According to HSE06 on r2SCAN geometries, an In atom (bonded to 5 O; 3.45 Å from the defect) at interstitial H (charge -1; as H on metal; nearest metals In at 1.7 Å, Ga at 2.9 Å, In at 3.0 Å, In at 3.4 Å and In at 3.4 Å) in a-InGaZnO (In:Ga:Zn = 3:1:2) (remark: such values missed their lab check, which had only other elements; a learned potential made the glass; usually not the lowest form at this charge) has a ¹¹⁵In NQCC (C_Q) of -147 MHz.

According to HSE06 hybrid DFT, interstitial Te inside the layer in free-standing monolayer 2H-MoTe2 (remark: the defect holds the carrier little better than the perfect sheet does; the same atoms are lower as another defect; an unsure charge correction; such values missed their lab check) has an ε(1−/2−) − Ev of 1.89 eV, an Ec − ε(1−/2−) of -0.33 eV and a (-1/-2) charge transition level relative to the vacuum level of -3.32 eV.

At the r2SCAN meta-GGA level, an O atom (bonded to 3 In and 1 Zn; 3.31 Å from the defect) at an O vacancy (charge 0; the missing O was bonded to 1 In and 3 Zn; nearest metals Zn at 1.4 Å, Zn at 1.8 Å, Zn at 1.9 Å, In at 2.3 Å and Zn at 3.0 Å) in amorphous In-Zn oxide (In:Zn = 1:1) (remark: such values missed their lab check; a learned potential made the glass) shows a ¹⁷O C_Q of 2.00 MHz and a ηQ of 0.82.

At the HISS + one-dimensional multiphonon theory with HSE06 coupling level, a Co dopant on a Hf site (CoHf) in HfZrO₄ (Pc) (net magnetization 4 μB (q = +1), 5 μB (q = 0), metastable geometry for q = +1) (remark: the same atoms are lower as another defect; may be a broken-symmetry spin state; the carrier changes its orbital on the way; the host also self-traps holes; from an extrapolated curve; near or past the s-wave limit, so it only shows fast capture; such values missed their lab check badly, and real capture can be far faster) shows a direct multiphonon-emission cross section for valence-band hole capture at 300 K, q = 0 of 1.6e-14 cm².

At the rev-vdW-DF2//r2SCAN+rVV10 level, butylphosphonic acid adsorbed on W(110) (clean surface) (cell footprint 1.13 nm²) (remark: this method missed its lab check on desorption) shows a molecular adsorption energy (negative if bound) of -1.74 eV.

According to HISS, defect complex of an oxygen vacancy and an added nitrogen atom near the a-Al₂O₃/a-InGaZn₄O₇ heterointerface (a-InGaZn₄O₇ side of interface 1, d = 1.0 Å) (remark: one site in one model; a metastable level in HSE06; includes a wider rearrangement of the stack; the same calculation in HSE06 missed its lab check) has a +2/+1 CTL referenced to the VBM of amorphous InGaZn₄O₇ of 2.05 eV and a +1/0 CTL referenced to the VBM of amorphous InGaZn₄O₇ of 1.66 eV.

According to PBEsol on r2SCAN+rVV10 geometries, H dopant on the O site at the 180° (100) domain wall in orthorhombic Pca2_1 HfO₂ (with the tetragonal pattern reversed and the polar layers in register, charge +1, defect at (0.25, 0.75, 0.25) of the non-polar parent's cell, 3-fold O site, one defect per 51 Å² of wall, wall moving with oxygen crossing the cation plane) (remark: not checked against measurements) has a total barrier to moving the same area of domain wall with no defect present of 0.103 eV.

At the r2SCAN meta-GGA level, an O atom (bonded to 1 Ga and 2 Zn; 3.89 Å from the defect) at interstitial H (charge +1; as a hydroxyl; nearest metals Zn at 2.3 Å, Ga at 2.5 Å, Zn at 2.5 Å, In at 2.6 Å and Zn at 2.9 Å) in a-InGaZnO (In:Ga:Zn = 1:1:4) (remark: not checked against measurements; a learned potential made the glass; includes a lasting rearrangement of the glass; without the cell's charged background, about 0.2 eV higher per unit of positive charge; with the core hole its sign may differ) shows a ΔEB(O 1s, initial state) with respect to the pristine-film O average of -0.16 eV and an O 1s binding energy shift in the initial-state approximation, relative to the same atom without the defect of 0.08 eV.

At the HSE06 on r2SCAN geometries level, an O atom (bonded to 2 In and 1 Ga at 1.87 to 2.17 Å) in low-density a-InGaZnO₄ (ρ = 5.53 g/cm³) (no defects, quench #4) (remark: such values missed their lab check; a learned potential made the glass) shows a ¹⁷O C_Q of 3.39 MHz.

At the scalar-relativistic r2SCAN level, a free pair of neutral bromine and iodine atoms (lowest electronic state found, unrestricted calculation) shows a ⟨S^2⟩ at 1.3 Å separation of 0.00, a ⟨S^2⟩ at 1.4 Å separation of 0.00, a ⟨S^2⟩ at 1.5 Å separation of 0.00, a ⟨S^2⟩ at 1.6 Å separation of 0.00, a ⟨S^2⟩ at 1.8 Å separation of 0.00 and a ⟨S^2⟩ at 2 Å separation of 0.00.

According to r2SCAN meta-GGA, an O atom (bonded to 1 In, 1 Ga and 2 Zn; 3.89 Å from the defect) at an O vacancy (charge +2; the missing O was bonded to 1 In, 1 Ga and 2 Zn; nearest metals Zn at 2.4 Å, In at 2.5 Å, Zn at 2.7 Å, Zn at 2.9 Å and Ga at 3.0 Å) in a-InGaZnO (In:Ga:Zn = 1:1:2) (remark: not checked against measurements; a learned potential made the glass; includes a lasting rearrangement of the glass; without the cell's charged background, about 0.2 eV higher per unit of positive charge; with the core hole its sign may differ) has a ΔEB(O 1s, initial state) with respect to the pristine-film O average of -0.52 eV and an O 1s binding energy shift in the initial-state approximation, relative to the same atom without the defect of 0.00 eV.

At the r2SCAN meta-GGA level, Ti-doped InGaZnO₄ (R3m, 11.1% of Ga sites substituted, 1.4×10²¹ cm⁻³) (crystal with separate Ga and Zn layers, neutral dopants in a periodic supercell, undoped r2SCAN lattice parameters, without SOC) (remark: not checked against measurements) shows a band velocity at the Fermi surface normalized to the undoped band's (corrected for the dopant array's band folding) of 0.84, a spectral weight retained by the unfolded band at EF of 78 %, a Ti-derived fraction of the band at the Fermi level EF of 13 % and a contribution of the replaced host atom to the band at the Fermi surface before doping of 1.8 %.

At the r2SCAN+rVV10 level, a single Ti atom on free-standing graphene with an N-doped divacancy (4 rim C atoms replaced by N) (at the relaxed adatom position) (remark: this method missed its lab check) shows a magnitude of z relative to the sheet midplane of 0.63 Å.

At the HSE06 hybrid DFT level, the Si-vacancy pair (SiAl–VAl) in alpha-Al₂O₃ (charge 0, spin 1, about C1 symmetry, nucleus: Al with 6 O at 1.82 to 2.00 Å, 1.94 Å from the atom with the most spin) shows a ²⁷Al nuclear quadrupole coupling constant (NQCC) of 3.38 MHz, a quadrupolar asymmetry parameter ηQ of 0.49, a ∫(ρ↑ − ρ↓) dV over the atom's Voronoi cell of -0.006 electrons, a spin-up minus spin-down s occupation in the atom's PAW sphere of -0.003 electrons, a local p-channel spin population (PAW-sphere projection) of -0.004 electrons and a d contribution to the site's PAW-sphere spin magnetisation of -0.001 electrons.

At the RPBE//rev-vdW-DF2 level, dissociation of adsorbed SiH₂Cl₂ into SiH₂Cl* and Cl* on Si-terminated Mo₃Si(110) shows an activation barrier relative to the adsorbed reactant of 0.35 eV and an apparent activation energy relative to the gas-phase reactant of -0.42 eV.

According to RPBE//r2SCAN+rVV10, the reaction SiH2(g) → SiH2* (addition to dangling bonds; the Si atom bridges the two sites) at the two atoms of one dimer (bare Ge and bare Ge) on otherwise H-covered Ge(001)-2×1 (2.56 nm² cell) (remark: not checked against measurements; a structure isn't fully relaxed) has an energy of the product relative to the separated reactants of -2.44 eV.

According to r2SCAN meta-GGA, vacant O site near the junction of Si₄O₅N₂ with the (001) surface of Si (1.9 Å into the amorphous Si4O5N2 from interface 1, total charge 0, reaction: among the atoms of Si-Si + H2O, a step that breaks Si-Si and O-H and forms Si-H and Si-H) (remark: one path at one site in one model; not checked against measurements) has an energy change from the isolated neutral site and gaseous H₂O to the initial state of 0.58 eV and a formation energy of the final state from the neutral site and gas-phase H₂O of 0.71 eV.

According to transition-state theory on optB88-vdW//r2SCAN+rVV10, the reaction OctSH → C8H17S* + H* (by S-H scission; OctSH = 1-octanethiol) on Mo(110) (clean surface) (at a gas pressure of 10 Pa, in a 1.54 nm² simulation cell) (remark: r2SCAN+rVV10 missed its lab check on sticking probabilities; an upper limit; no saddle was found) has a log10 of the net rate per site in s⁻¹ at 150 °C, ignoring competing reactions of 4.3, a log10 of the net rate per site in s⁻¹ at 250 °C, ignoring competing reactions of 4.3, a log10 of the net rate per site in s⁻¹ at 350 °C, ignoring competing reactions of 4.2 and a log10 of the net rate per site in s⁻¹ at 450 °C, ignoring competing reactions of 4.2.

According to r2SCAN-D4//ωB97X-D3(BJ), gaseous Co(CO)(NO) (name: carbonyl(nitrosyl)cobalt) (remark: not a one-electron transition, so may not be a spectrum's first strong band) has a vertical IE of 7.78 eV.

At the r2SCAN+rVV10 on rescaled r2SCAN geometries level, the F–vacancy complex in Ta (Im3̄m) (F neighboring 5 Ta, incl. vacancy formation, μ_F from HF with H₂ as product) (remark: not checked against measurements) shows a heat of solution without zero-point correction of 2.16 eV and an impurity solution energy after r2SCAN zero-point correction of 2.09 eV.

At the B2GP-PLYP-D3(BJ)//ωB97X-D3(BJ) level, the gas-phase dissociative electron attachment e⁻ + BCl2(OtBu) → BCl2 + OtBu⁻ (remark: not checked against measurements) shows a reaction threshold energy from thermochemistry at 0 K of 4.01 eV.

According to HISS, a non-defective Zn–O linkage near the a-SiO₂/a-InGaZnO₄ heterointerface (model 2) (0.1 Å into the amorphous SiO2 from interface 1, total charge 0, reaction: Zn-O + H2O → Zn-OH + H-O) (remark: one path at one site in one model; not checked against measurements) has an energy change from the isolated neutral site and gaseous H₂O to the initial state of 0.62 eV, an apparent activation energy relative to the separated neutral site and gas-phase H₂O of 0.70 eV and a formation energy of the final state from the neutral site and gas-phase H₂O of -0.01 eV.

According to r2SCAN+rVV10, a free-standing rock-salt (Fm-3m) MgO(110) slab with 10 cation layers (εxx = εyy = -2%, clean slab) (remark: not checked against measurements) has an E_surf (mean of both faces, relative to the equally strained crystal) of 2.8 J m⁻², an energy relative to the bulk rock salt (Fm-3m) phase without strain of 430 meV per cation, an energy of the equally strained crystal that it was cut from relative to the bulk rock salt (Fm-3m) phase without strain of 19.9 meV per cation and an abs. face-to-face vacuum-level offset of 0.00 eV.

At the PBE0-D3(BJ)//ωB97X-D3(BJ) level, the gas-phase ion-pair formation e⁻ + ZrCp(NMe2) → ZrCp⁺ + NMe2⁻ + e⁻ (remark: not checked against measurements) shows a reaction threshold energy from thermochemistry at 0 K of 8.72 eV.